According to DFT-r2SCAN, the Mg-Au-Ga compound Mg2AuGa3 [P63/mmc] has a volumetric mass density of 7.10 g cm⁻³, a cohesive energy Ec of 2.77 eV per atom and a total DOS at the Fermi energy of 0.258 per eV per atom.
At the DFT-HSE06 level, CsRbPb2F6 [Amm2] shows a theoretical minimum direct energy gap of 4.82 eV.
At the r2SCAN+D4, for the best-conducting or the mean polarisation level, zirconium(III) chloride (ZrCl3) [P63/mcm] shows a photon energy at which the imaginary part of the interband dielectric function reaches 1 (highest-conductivity polarization or polarization average) of 0.43 eV.
According to DFT-HSE06, YTiO3F [C2/m] has a theoretical band gap Eg of 5.3 eV.
According to DFT-r2SCAN, Hf2Ni2AlSb (hafnium nickel aluminum antimonide) [R3m] has an average volume per atom of 18 Å³ per atom.
According to r2SCAN+rVV10, LiAgO2 (lithium silver oxide) [Pnma] has a volumetric mass density of 5.20 g cm⁻³, an energy relative to competing phases of 67 meV atom⁻¹ and a cohesive energy Ec of 3.48 eV per atom.
At the Boltzmann equation in PET-MAD, on a structure that the potential relaxed and DFT didn't level, Y2SO6 [C2/c] (temperature: 300) shows a relative weight of the Wigner coherence term in κ_lat at room temperature (BTE with an ML interatomic potential) of 8 %, a fractional four-phonon scattering rate Γ4/Γ_tot of heat-carrying phonons at room temperature from the Boltzmann transport equation (BTE) using an ML interatomic potential of 7 % and a mean free path above which phonons carry half of the heat at room temperature (Boltzmann transport, machine-learned potential) of 9.2 nm.
At the r2SCAN+rVV10, calibrated level, ilmenite TiSnO3 shows a ¹¹⁹Sn Mössbauer isomer shift of 2.88 mm/s.
At the DFT-HSE06 level, Cs3NaTiO4 [Pnma] shows a theoretical band gap Eg of 4.5 eV.
At the DFT-r2SCAN level, the Ti-Mo compound Ti2Mo [P-3m1] shows a formation enthalpy of -0.1 eV per atom.
In the lab, Ru2Ge3 (Pbcn) shows a density of 9.23 g/cm³ (orthorhombic Ru2Ge3 type, X-ray density). According to r2SCAN+rVV10, Ru2Ge3 (ruthenium germanide) [Pbcn] has a volumetric mass density of 9.27 g cm⁻³ and a cohesive energy Ec of 5.46 eV per atom.
According to r2SCAN+rVV10, scandium monobismuthide (ScBi) [P63/mmc] has a formation enthalpy of -0.9 eV per atom.
At the DFT-r2SCAN level, potassium hexafluoroarsenate(V) (KAsF6) [R-3] shows a static dielectric constant ε0 of 5.
At the DFT-PBEsol level, MgSnSb2 (magnesium tin antimonide) [P-4m2] shows a PBEsol orientation-averaged coefficient of linear thermal expansion α at room temperature in the full quasiharmonic approximation of 3.6 ×10⁻⁶ K⁻¹ and a PBEsol percentage of the other modes' thermal expansion cancelled at room temperature by phonons that stiffen on expansion of 62 %.
At the an optimally tuned hybrid with spin-orbit coupling level, GaGeP [Pmn21] shows a theoretical band gap Eg of 1.3 eV.
According to DFT-HSE06, PbTaF7 [P21/m] has an average volume per atom of 14 Å³ per atom.
According to DFT-r2SCAN, the Ba-Ga compound Ba5Ga [P-62m] has a volumetric mass density of 4.20 g cm⁻³, a cohesive energy Ec of 2.16 eV per atom and a total DOS at the Fermi energy of 1.16 per eV per atom.
According to DFT-PBEsol, MgIr2Si (magnesium iridium silicide) [Fm-3m] has a formation enthalpy of -0.5 eV per atom.
At the r2SCAN+rVV10 level, K2MgBr4 (potassium magnesium bromide) [I4/mmm] shows an average volume per atom of 32 Å³ per atom.
At the DFT-r2SCAN level, LiTlCdO3 (lithium thallium cadmium oxide) [Pmn21] shows a volumetric mass density of 8.30 g cm⁻³ and a cohesive energy Ec of 3.45 eV per atom.
According to r2SCAN+rVV10, gallium(II) oxide (GaO) [Imm2] has a volumetric mass density of 4.73 g cm⁻³, an energy relative to competing phases of 38 meV atom⁻¹ and a cohesive energy Ec of 4.69 eV per atom.
At the r2SCAN+rVV10 level, LiBaTeF [P4/nmm] shows an average volume per atom of 24 Å³ per atom.
According to DFT-PBEsol, CaAu5 [P6/mmm] has a formation enthalpy of -0.4 eV per atom.
According to DFT-r2SCAN, CaMgGe [Pnma] has a volumetric mass density of 3.28 g cm⁻³, an energy relative to competing phases of -93 meV atom⁻¹ and a cohesive energy Ec of 3.22 eV per atom.